Calculated properties

* antipolar orthorhombic (Pbca) Hf0.5Zr0.5O2 doped with 6.25 cat.% Y, charge-compensated by oxygen vacancies on 1.56% of the O sites, in-plane lattice fixed to the polar phase's (111) plane at -2% biaxial strain, most stable orientation of this phase, one Hf15Zr15Y2O63 special quasirandom structure: LDA (remark: not checked against measurements) energy difference from the polar Pca2_1 film, E − E_film(Pca2_1) -11.8 meV per formula unit
* polar o-ZrO2 with 6.25% of the cations replaced by Al and 1.56% of the O sites left vacant as compensation, in-plane lattice fixed to the polar phase's (111) plane at +1% biaxial strain, most stable orientation of this phase, one Zr30Al2O63 special quasirandom structure: HSE06 on r2SCAN+rVV10 geometries (remark: not checked against measurements) energy difference from the polar Pca2_1 film, E − E_film(Pca2_1) 0.0 meV per formula unit